Calculated properties

Task: estimate the PBE-D4 result for Mg zeolitic imidazolate framework (position 2: Br, positions 4 and 5: Cl).
Answer: stiffness under even strain 6.03 GPa, static permittivity 2.43 and largest sphere that fits 9.39 Å

Task: estimate the DFT code (rVV10) result for magnesium zeolitic imidazolate framework with the CN group in the 2-position and hydrogen in the 4,5-positions.
Answer: stiffness under even strain 3.82 GPa, static permittivity 3.06 and density 0.817 g/cm³